At the r2SCAN+rVV10 level, the W adatom on pseudomorphic 2 ML Zn/Cu(111) (remark: not checked against measurements; the adatom is metastable, as it's lower once it enters or rearranges the surface; functionals disagree on its spin; the added element's arrangement is assumed) shows a lowest hopping diffusion barrier of 0.740 eV. According to PBEsol, a single Co adatom on the Mo(110) surface whose outermost layer is one-quarter Pt (remark: not checked against measurements; functionals disagree on its spin; the added element's arrangement is assumed) has a lowest hopping diffusion barrier of 0.816 eV and an E$_a$ (exchange mechanism, adatom with surface atom) of 0.892 eV.